Calculated properties

[optB88-vdW on rev-vdW-DF2 geometries] clean rutile GeO2(110), ordered monolayer of the sulfonic acid C10H5F17O3S (R-SO3H → RSO3* + H*, R = 1H,1H,2H,2H-perfluorodecyl, H* on a surface anion), areal density 2.24 nm⁻², 2-molecule supercell (remark: not checked against measurements; sensitive to the slab's thickness): average reaction energy per adsorbate (uncoated surface and gas as reference, negative = favourable) = -3.55 eV
[a mean-field microkinetic model on optB88-vdW//rev-vdW-DF2 (worse than guessing on published processes)] thermal ALD of Pt on Pt(111) using PtF6 and NH3, doses: 10 Pa for 2 s then 100 Pa for 10 s, with 5 s purges (remark: this model missed its lab check; saturation is unsure, as dense layers rebuild the surface; etching; that may be false, as this functional puts deposition too far uphill): net areal density of Pt atoms added per cycle at 300 °C = -0.16 atoms/nm², net areal density of Pt atoms added per cycle at 400 °C = -0.70 atoms/nm²
[r2SCAN] amorphous In-Ga-Zn-O (In:Ga:Zn = 1:3:6), O atom (bonded to 2 Ga and 1 Zn; 2.91 Å from the defect) at an O vacancy (charge +2; the missing O was bonded to 2 Ga and 1 Zn; nearest metals Ga at 2.0 Å, Zn at 2.5 Å, Zn at 3.1 Å, Ga at 3.2 Å and Zn at 3.4 Å) (remark: not checked against measurements; a learned potential made the glass; includes a lasting rearrangement of the glass; without the cell's charged background, about 0.2 eV higher per unit of positive charge; with the core hole its sign may differ): initial-state O 1s core-level shift (CLS) from the mean O binding energy in the defect-free film = 0.06 eV, O 1s binding energy shift in the initial-state approximation, relative to the same atom without the defect = 0.23 eV
[HSE06 on r²SCAN geometries] amorphous indium zinc oxide with an atomic In:Zn ratio of 1:5, O atom (bonded to 2 In and 2 Zn; 2.91 Å from the defect) at interstitial H (charge -1; as H on metal; nearest metals In at 1.8 Å, Zn at 2.7 Å, In at 2.8 Å, Zn at 2.9 Å and Zn at 2.9 Å) (remark: such values missed their lab check; a learned potential made the glass; usually not the lowest form at this charge; includes a lasting rearrangement of the glass): ¹⁷O NMR quadrupolar coupling parameter C_Q = -3.20 MHz
[r²SCAN+rVV10] alpha-cristobalite SiO2 (101) surface carrying 4.9 × 10¹⁴ single silanols/cm², band of the bend of NH bonded to Mo and N (the lower in wavenumber of 2 such; one mode per cell) at the reacting site after the step O-MoCl4* + N2H4 → O-MoCl3(NHNH2)* + HCl (earlier: MoCl5 binds at O-H and loses Cl as HCl), slab model with a cell area of 1.6 nm² (remark: the product may have lower forms): relative contribution of the named vibration to the band = 79 %
[r²SCAN+rVV10 with PBEsol's Born charges and ε∞] perovskite BaTiO3:Bi,Sc (1 Bi_Ba + 1 Sc_Ti per 8 f.u.), monodomain at 0 K and constant strain, one unstressed quasi-random configuration, SG R3m, pseudocubic lattice parameters a ≤ b ≤ c (remark: this method missed its lab check; the cell is polar, so this may be a frozen ferroelectric's response): average static permittivity ⟨ε_s⟩ = 42.2, static dielectric constant ε_0 in the a direction = 42.2, zero-frequency dielectric constant for E ∥ b = 42.2, c-axis static dielectric constant = 42.2
[harmonic transition-state theory on r²SCAN+rVV10//rev-vdW-DF2] reaction Hf(CH3O)(MeCp)2(NH)* → Hf(CH3O)(MeCp)2* + NH* on Hf/N-terminated HfN(100) (remark: the same calculation in rev-vdW-DF2 missed its lab check on barriers): base-10 logarithm of the forward reaction rate constant in s⁻¹ at 200 °C = -1.2, base-10 logarithm of the forward reaction rate constant in s⁻¹ at 300 °C = 1.0, base-10 logarithm of the forward reaction rate constant in s⁻¹ at 400 °C = 2.6, log₁₀(k_−1/s⁻¹), reverse step, per site with θ = 1 for each reacting adsorbate, T = 300 °C = 10.9
[rev-vdW-DF2//r²SCAN+rVV10] initially unpassivated silicon (111), 2×2 adatom model with rest atoms, after adsorbing 2.6 chlorine atoms per nm², reaction HCl(g) → Cl(surface) + 1/2 H2(g), in-plane supercell area: 1.53 nm2 (remark: r2SCAN+rVV10 missed its lab check on metals; a rebuilt layer, which a real surface needn't reach): ΔE_r averaged over coverage from 0 to this value = -1.78 eV
[TASK] S on O's site near the interface of amorphous Al2O3 on monolayer MoS2, 6.6 Å into the amorphous Al2O3 from interface 1, at a site bonded to 3 Al (remark: one site in one model; one charge is only metastable; the same calculation in HSE06 missed its lab check): (+1/0) charge transition level above the VBM of monolayer MoS2 = -0.99 eV
[r2SCAN] cubic diamond (C), C–Mg complex (C_i–Mg_C), charge -2, C1 but nearly Cs symmetry, local vibrational mode: the 2nd highest of 2 found about its light atoms, mostly of atoms other than the defect's C (remark: the defect has a further local mode, which wasn't calculated): harmonic wavenumber ν̃ = 1457 1/cm
[r2SCAN] Co interstitial in a-Si4O5N2, net charge 0, mean of the cells (remark: not checked against measurements; a learned potential made the glass; charge or spin leaves the guest in some cells; an electronic state is unsure; a lower path may be missing): effective migration barrier over 10 Å, measured from the lowest site = 2.19 eV
[RPBE on rescaled r²SCAN geometries] ruthenium (P63/mmc), Si-Cl complex (substitutional Si and off-center substitutional Cl on two Ru sites), supercell of 96 sites, pair distance 3.21 Å, ideal sites 2.71 Å apart, no shared host neighbours, Cl with 4 neighbouring Ru (remark: the same calculation in r2SCAN missed its lab check on indium's pairs in Cu and Ag; may include binding to the vacancy beside Cl; the interaction reaches far, so further shells and periodic images may matter): binding energy of the complex (positive if association is favoured) = 0.188 eV
[ωB97M-V/C-PCM//B3LYP-D4] B-O bond breaking in the BSG model anion [BF3-OSiH3]⁻ by water in aqueous solution, direct reaction in pure water with 3 more waters included explicitly, no intermediate adduct (remark: this method missed its lab check): complexation free energy at 25 °C (reactant complex minus separated reactants) = 17.1 kJ/mol, Gibbs energy of the transition state relative to the separated reactants (B-O forms and B-O breaks, 25 °C) = 163.2 kJ/mol, Gibbs free energy of the product complex relative to the separated reactants at 25 °C = 25.0 kJ/mol
[r²SCAN ΔSCF] Mo(110)/m-HfO2(010)/Mo(110) stack with 5.6 extra O atoms per nm², Hf atom (bonded to 6 O at 2.02 to 2.21 Å and 1 H at 2.15 Å; bonded to the added H; 3.2 Å into the monoclinic HfO2(010) from the electrode's outer plane) at H on O's site (1.8 Å into the monoclinic HfO2(010) from the electrode's outer plane) in a stack (remark: atoms' shifts narrowly missed their lab check; one small model of the interface; a final state screened by an electron from the metal, up to 1 eV under the poorly screened one; the shift's zero is unsure by a few tenths of an eV; the frozen core made Hf's shifts 21% too large in test molecules): Hf 4f BE shift (zero at the mean line of defect-free monoclinic HfO2(010), 3–5.5 Å from the metal) = -0.35 eV
[PBEsol on r²SCAN geometries] MoP (P-6m2), dissolved Li, rich limits set by the pure elements or spontaneous vacancies, ignoring other compounds (remark: the same calculation in r2SCAN missed its lab check; this route is in doubt): equilibrium E_a for Mo-vacancy-assisted diffusion from the ground-state site, Mo-rich = 6.37 eV, Q (V_Mo mechanism, equilibrium, P-rich, from the most stable site) = 4.84 eV
[RPBE//rev-vdW-DF2] SiH2I2* scission to SiHI2* + H* over Ni-terminated δ-phase Ni2Si (100) (lattice axes b < a < c) carrying 2.9 preadsorbed CH2CHCH2 per nm², periodic surface cell of 1.05 square nanometres (remark: not checked against measurements; the layer rearranges into a higher form than its reference, and a lower one may exist; it may split as it lands): ΔE_rxn (species adsorbed separately) = 0.14 eV